Computed values

| compound | system | method | remark | E_rxn to the isolated products [eV] |
|---|---|---|---|---|
| Ni(111) with 4.8 Br/nm² on the terrace | etch step *NiBr + *Br → NiBr2(g) (the Ni is an adatom, and takes Br from the terrace), cell area 0.83 nm² | RPBE//r²SCAN+rVV10 | not checked against measurements; another form of the site takes a further ligand with no barrier; the open-shell product is less sure | 0.85 |